Computed values

monoclinic SnGeSSe (Pm), -1% biaxial strain in the (001) plane | HSE06@PBE | calculated band gap 1.00 eV
rhombohedral AlLuBi<sub>2</sub>O<sub>6</sub> (R3) | r2SCAN | calculated band gap 3.26 eV
Sn2Ge2SeSTe2 (Pm, no. 6), biaxially strained by +3% in the (001) plane | GW (G0W0 from PBEsol) (remark: doubtful: the step to a band edge, which was taken from another method's bands, may not hold here) | calculated band gap 0.48 eV
orthorhombic NiPtCoFe (Pmmm) | MS2 | calculated band gap 0.00 eV